First-principles data

Within HSEsol, Cd substituting for Mg in MgYPd in P-62m (1 in 9) is found to have a density of states within about 0.4 eV of the Fermi energy of 0.612 states/eV per atom.
Within r²SCAN+SOC, a neutral Pt vacancy (site 5 of 5) in Mg3WPt12 in P4/mmm (32-atom cell) is found to have a density of states within about 0.4 eV of the Fermi energy of 0.649 states/eV per atom.
Within WC, the As_N defect (next to 1 Ta and 5 Zr) in TaZr5N6 in Pm, #6 (site fraction 1/12) is found to have a density of states within about 0.4 eV of the Fermi energy of 0.338 states/eV per atom.
The Cu_Ni (q = 0) defect in Cu2Ni in P-3m1, #164 (supercell size: 27 atoms) was studied in r²SCAN+rVV10, where its density of states within about 0.4 eV of the Fermi energy equals 0.578 states/eV per atom, its spin polarization P close to the Fermi level equals -29.57 % and its maximum atom-resolved spin moment equals 0.377 μ_B.
Ti2Nb2MoNi in P4mm was studied in r²SCAN+rVV10, where its density of states within about 0.4 eV of the Fermi energy equals 1.016 states/eV per atom and its alloy formation enthalpy from the P4/mmm parent compounds Ti4MoNi and Nb4MoNi equals -22.30 meV atom⁻¹.
hexagonal W2N3 was studied in r²SCAN+D3(BJ)+SOC, where its density of states within about 0.4 eV of the Fermi energy equals 0.359 states/eV per atom.
Within MS-PBEl, Nb2TaSe3 in R32, #155 is found to have a density of states within about 0.4 eV of the Fermi energy of 0.673 states/eV per atom.
The Sb_In defect in rock salt InAs (site fraction 1/27) was studied in HSE06 hybrid DFT (remark: doubtful), where its density of states within about 0.4 eV of the Fermi energy equals 0.363 states/eV per atom.